| compound | symmetry | theory | elastic modulus C44 [GPa] | Poisson's ratio (Hill) | speed of sound (longitudinal, polycrystalline) [km s⁻¹] | polycrystalline transverse sound velocity [km s⁻¹] | θ_D from elastic constants [K] |
|---|---|---|---|---|---|---|---|
| FeCo3Pd3 | R3m | MACE-MPA-0 (machine-learned potential) | 72.17 | 0.306 | 5.246 | 2.773 | 389.3 |